At the RPBE//r2SCAN+rVV10 level, the etch step (*Si)2(*SiCl)SiCl → the surface without it + SiCl2(g) (SiCl2 leaving, with its neighbour's Cl; biaxially strained by -2%) on Si(100)-(2×1), with one Cl on each dimer atom (1.14 nm² cell) (remark: r2SCAN+rVV10 missed its lab check on barriers; for the first to leave a perfect terrace; the product is barely a minimum) shows a reverse barrier from the adsorbed products of 0.04 eV.